DFT results

## hexagonal AgAl$_3$Ta$_2$ in P6$_3$/mmc, neutral Ag vacancy, supercell size: 36 atoms, reference: pure elements
r2SCAN meta-GGA results
defect formation enthalpy ΔH$_f$: 0.76 eV

## cubic Mn$_4$MoTi in F-43m, substitutional Sc impurity at the Ti site, 1 out of 4
r2SCAN meta-GGA results
a: 6.672 angstrom
average of the 16 shortest interatomic distances from the doping site: 2.823 angstrom
per-atom volume change ΔV/V$_0$: 1.121 %